First-principles data

| crystal | space group | system | measured | theory | WF [eV] |
|---|---|---|---|---|---|
| (221)-oriented Heusler Co₂TiSn surface | - | - | - | r2SCAN meta-GGA | 3.82 |
| B20 CoSi | P213 | (110) surface, no spin | CoSi (P213): work function = 4.87 eV (polycrystal) | DFT-LDA | 5.18 |
| Ni5Ga3 | Cmmm | (110) surface, no spin | - | r2SCAN meta-GGA | 4.73 |
| (102)-oriented orthorhombic TiNi₂Cu surface | Pmmn, no. 59 | no spin | - | r2SCAN meta-GGA | 4.45 |
| (111)-oriented cubic HfRh₃C surface | Pm3̄m, no. 221 | - | - | r²SCAN+rVV10 | 4.75 |
| (110)-oriented cubic Li₂CuAl surface | F4̄3m, no. 216 | - | - | r2SCAN meta-GGA | 3.79 |
| GdNi2Sn | Fm-3m | (110) surface | - | r2SCAN meta-GGA | 3.12 |
| (001)-oriented tetragonal SrLa₄Pt₄ surface | I4/m, no. 87 | - | - | r2SCAN meta-GGA | 2.98 |
| (112̄0)-oriented hexagonal PtTl surface | P6₃/mmc, no. 194 | - | - | r2SCAN meta-GGA | 4.49 |
| (310)-oriented bcc Ba surface | - | - | Ba (bcc, Im-3m): work function = 2.5 eV (photoelectric) | r2SCAN meta-GGA | 2.28 |
| (011)-oriented orthorhombic NiGeSb surface | Pbca, no. 61 | no spin | - | r2SCAN meta-GGA | 4.69 |
| (001)-oriented monoclinic Hf₂Ni₃Cu₄ surface | C2/m, no. 12 | no spin | - | r2SCAN meta-GGA | 4.79 |
| (011)-oriented orthorhombic ScNiZn surface | Cmcm, no. 63 | no spin | - | r2SCAN meta-GGA | 3.61 |
| (101̄0)-oriented trigonal Ni₂₅Si₉ surface | P3̄, no. 147 | no spin | - | r2SCAN meta-GGA | 4.94 |
| (111)-oriented Ge surface | - | - | work function = 4.79 eV (single crystal, (111) face, freshly cleaved surface) | DFT-LDA | 4.85 |
| ZrTi2O | Cmmm | (001) surface | - | r2SCAN meta-GGA | 3.67 |
| BaRuGa3 | Pm-3m | (310) surface | - | r2SCAN meta-GGA | 3.55 |
| (201)-oriented tetragonal V₂Ga₅ surface | P4/mbm, no. 127 | - | - | r2SCAN meta-GGA | 4.34 |
| (041)-oriented orthorhombic ZrNb₂C surface | Cmmm, no. 65 | - | - | r²SCAN+rVV10 | 3.24 |
| (101̄0)-oriented hexagonal AlHf₃N₂ surface | P6₃/mmc, no. 194 | - | - | r2SCAN meta-GGA | 3.41 |
| (011)-oriented orthorhombic CuPdS₂ surface | Pmna, no. 53 | - | - | r2SCAN meta-GGA | 5.39 |
| (012)-oriented orthorhombic TaIrSi surface | Pnma, no. 62 | - | - | r2SCAN meta-GGA | 4.54 |
| (132)-oriented orthorhombic Mg₃RhSn surface | Cmcm, no. 63 | - | - | r2SCAN meta-GGA | 3.94 |
| (112)-oriented monoclinic Rh₅Pt₂ surface | C2/m, no. 12 | - | - | r2SCAN meta-GGA | 5.33 |